formula & system & theory & remark & result \\
\hline
aqueous Si-Ge scission with HF as the etching species (Si(GeH3)(OH)2-GeH3 cluster for SiGe) & associative attack at 1 molar etchant, with 4 more water molecules included explicitly & r2SCAN-D4/SMD//B3LYP-D4 & this method missed its lab check & reactant-complex free energy at 25 °C, referenced to the free reactants 14.9 kJ/mol; Gibbs activation energy ΔG‡ of TS1 measured from the separate reactants (3 H transfers with formation of the Si-F bond, 25 °C) 44.7 kJ/mol; relative Gibbs energy of intermediate 1 (adduct, 25 °C, separated reactants = 0) 37.3 kJ/mol; Gibbs energy of the Si–Ge cleavage transition state (TS2) at 25 °C measured from the reactants at infinite separation 43.3 kJ/mol; Gibbs free energy of the second intermediate (bond cleaved, new group on the central atom) relative to the separated reactants at 25 °C 26.5 kJ/mol; ΔG_PC relative to isolated reactants (T = 25 °C) -91.2 kJ/mol \\
In-Ga-Zn oxide (amorphous, 1:4:1 metal atomic ratio) & O atom (bonded to 2 In, 1 Ga and 1 Zn; 3.77 Å from the defect) at an O vacancy holding one H (charge -1; as H on metal; the missing O was bonded to 2 Ga; nearest metals Ga at 1.9 Å, Ga at 2.3 Å, Zn at 2.6 Å, Ga at 2.9 Å and Zn at 3.0 Å) & LAK on r2SCAN geometries & such values missed their lab check; a learned potential made the glass; metals trap two of the electrons, and in HSE06 such forms are almost never as stable as charge +1 & oxygen-17 quadrupolar coupling C_Q -2.73 MHz \\